First-principles data

| crystal | case | method | remark | quadrupole coupling C_Q of ¹⁷O [MHz] |
|---|---|---|---|---|
| amorphous In-Ga-Zn oxide (In:Ga:Zn = 4:2:3) | O atom (bonded to 2 In and 2 Ga; to 1 In and 2 Ga without the defect; 3.84 Å from the defect) at an O vacancy (charge 0; the missing O was bonded to 2 In and 1 Zn; nearest metals In at 1.8 Å, Zn at 2.0 Å, In at 2.1 Å, In at 3.5 Å and Ga at 3.5 Å) | HSE06 on r2SCAN geometries | such values missed their lab check; a learned potential made the glass | 3.25 |
| amorphous indium-gallium oxide (1:2 In:Ga) | O atom (bonded to 3 Ga at 1.89 to 2.05 Å), sample 3, generated by quenching, no defect introduced | LAK on r2SCAN geometries | such values missed their lab check; a learned potential made the glass | 5.61 |